Calculated properties

compound & space group & case & theory & remark & result \\
\hline
zircon-type hafnium orthosilicate & - & $\mathrm{Cu_{Hf}}$, charge +1, spin 2, about C1 symmetry, nucleus: Cu with 5 O at 1.93 to 2.06 Å, part of the defect and with the most spin & DD-PBE0 on HSE06 geometries & a lower, rearranged state exists & net spin on the atom (in its Voronoi cell) 1.084 electrons \\
o-hafnium dioxide & Pca2$_1$, No. 29 & $\mathrm{C_{O}}$–$\mathrm{Ti_{Hf}}$ center, charge -1, spin 1/2, on the O site with 3 Hf at a mean 2.10 Å, about C1 symmetry, nucleus: Ti with 1 C at 1.89 Å and 6 O at 2.07 to 2.38 Å, part of the defect, 1.89 Å from the atom with the most spin & PBEsol on HSE06 geometries & this charge is never the stable one; the electron may be partly the host's own & net spin on the atom (in its Voronoi cell) 0.126 electrons \\
c-indium sesquioxide & - & $\mathrm{Al_{In}}$–$\mathrm{Ga_{In}}$ center, charge +1, spin 1/2, on the In site with 6 O at a mean 2.18 Å and the In site with 6 O at a mean 2.19 Å, about C1 symmetry, nucleus: Ga with 5 O at 1.91 to 2.06 Å, part of the defect, 2.71 Å from the atom with the most spin & DD-PBE0 on HSE06 geometries & - & net spin on the atom (in its Voronoi cell) -0.007 electrons \\
α-quartz silicon dioxide & - & $\mathrm{P_{Si}}$–$\mathrm{Zr_{Si}}$ center, charge 0, spin 1/2, about C1 symmetry, nucleus: Si with 4 O at 1.60 to 1.63 Å, 3.0 Å from the atom with the most spin & DD-PBE0 on HSE06 geometries & this charge is never the stable one & net spin on the atom (in its Voronoi cell) 0.003 electrons \\
diamond cubic Si & Fd-3m & Te on Si's site next to Te on Si's site, charge +1, spin 1/2, about C3v symmetry, nucleus: Si with 4 Si at 2.36 Å, 4.48 Å from the atom with the most spin, mean of 3 alike & HSE06 & probably depends on the cell's size & net spin on the atom (in its Voronoi cell) 0.002 electrons; net s spin on the atom (in its PAW sphere) 0.002 electrons \\
monoclinic ZrO2 & P21/c & F on O's site next to Ti on Zr's site, charge 0, spin 1/2, on the O site with 3 Zr at a mean 2.09 Å, about C1 symmetry, nucleus: Zr with 7 O at 2.06 to 2.29 Å, 3.38 Å from the atom with the most spin & HSE06 & - & net spin on the atom (in its Voronoi cell) 0.004 electrons; net s spin on the atom (in its PAW sphere) 0.001 electrons; net d spin on the atom (in its PAW sphere) 0.003 electrons \\
3C-SiC & F-43m & Au on Si's site, 3C polytype, charge +1, spin 1, about C1 symmetry, nucleus: C with 4 Si at 1.88 to 1.89 Å, 2.92 Å from the atom with the most spin, mean of 3 alike & r2SCAN on HSE06 geometries & the ground state is unsure & net spin on the atom (in its Voronoi cell) 0.037 electrons \\
ordered Hf$_{0.5}$Zr$_{0.5}$O$_2$ & Pc, No. 7 & $\mathrm{Al_{Hf}}$–$\mathrm{Ta_{Hf}}$ center, polar orthorhombic phase, Hf and Zr in alternate (001) planes, charge +1, spin 1/2, about C1 symmetry, nucleus: Ta with 7 O at 1.92 to 2.28 Å, part of the defect, 4.18 Å from the atom with the most spin & PBEsol on HSE06 geometries & - & net spin on the atom (in its Voronoi cell) 0.000 electrons \\
rutile stannic oxide & - & $\mathrm{Ga_{Sn}}$–$\mathrm{N_{O}}$ center, charge -1, spin 1/2, about C2v symmetry, nucleus: Ga with 5 O at 1.98 to 2.04 Å and 1 N at 2.03 Å, part of the defect, 2.03 Å from the atom with the most spin & HSE06 & - & net spin on the atom (in its Voronoi cell) -0.006 electrons; net s spin on the atom (in its PAW sphere) -0.006 electrons; net p spin on the atom (in its PAW sphere) -0.007 electrons; net d spin on the atom (in its PAW sphere) 0.001 electrons \\
β-gallia & C2/m, No. 12 & $\mathrm{C_{O}}$–$\mathrm{Fe_{Ga}}$ center, charge +1, spin 2, on the Ga site with 6 O at a mean 2.00 Å and the O site with 3 Ga at a mean 1.87 Å, about Cs symmetry, nucleus: C with 1 O at 1.44 Å, 2 Ga at 1.99 Å and 1 Fe at 2.09 Å, part of the defect, 2.09 Å from the atom with the most spin & r2SCAN on HSE06 geometries & may be spin-contaminated & net spin on the atom (in its Voronoi cell) -0.316 electrons \\
A-type lanthanum(III) oxide & - & $\mathrm{F_{O}}$–$\mathrm{V_{La}}$ center, charge -3, spin 1/2, on the O site with 4 La at a mean 2.39 Å, about Cs symmetry, nucleus: La with 7 O at 2.31 to 2.72 Å, 3.96 Å from the atom with the most spin, mean of 2 alike & PBEsol on HSE06 geometries & - & net spin on the atom (in its Voronoi cell) 0.007 electrons \\
InP (indium(III) phosphide) & - & $\mathrm{Ga_{P}}$, charge -1, spin 1/2, about C1 symmetry, nucleus: In with 3 P at 2.55 to 2.58 Å and 1 Ga at 2.68 Å, 2.68 Å from the atom with the most spin & PBEsol on HSE06 geometries & - & net spin on the atom (in its Voronoi cell) 0.169 electrons \\
anatase TiO2 & I41/amd & Cr on Ti's site, charge 0, spin 1, about C2v symmetry, nucleus: Ti with 6 O at 1.94 to 1.98 Å, 3.75 Å from the atom with the most spin, mean of 2 alike & r2SCAN on HSE06 geometries & - & net spin on the atom (in its Voronoi cell) 0.006 electrons \\
sinoite (disilicon dinitride oxide) & - & $\mathrm{Ni_{Si}}$, charge 0, spin 2, about C1 symmetry, nucleus: Si with 1 O at 1.61 Å and 3 N at 1.71 to 1.75 Å, 3.09 Å from the atom with the most spin & DD-PBE0 on HSE06 geometries & - & net spin on the atom (in its Voronoi cell) 0.004 electrons \\
GaP (gallium(III) phosphide) & - & $\mathrm{Si_{Ga}}$–$\mathrm{Te_{P}}$ center, charge +1, spin 1/2, about C3v symmetry, nucleus: P with 4 Ga at 2.36 to 2.37 Å, 5.88 Å from the atom with the most spin, mean of 6 alike & HSE06 & this charge is never the stable one & net spin on the atom (in its Voronoi cell) 0.005 electrons; net s spin on the atom (in its PAW sphere) 0.001 electrons; net p spin on the atom (in its PAW sphere) 0.001 electrons \\
GaN (gallium(III) nitride) & - & $\mathrm{Cd_{Ga}}$–$\mathrm{S_{N}}$ center, charge +1, spin 1/2, about C1 symmetry, nucleus: Cd with 3 N at 2.10 to 2.21 Å and 1 S at 2.40 Å, part of the defect, 2.21 Å from the atom with the most spin & HSE06 & - & net spin on the atom (in its Voronoi cell) 0.037 electrons; net s spin on the atom (in its PAW sphere) -0.016 electrons; net p spin on the atom (in its PAW sphere) 0.026 electrons; net d spin on the atom (in its PAW sphere) 0.038 electrons; net f spin on the atom (in its PAW sphere) 0.002 electrons \\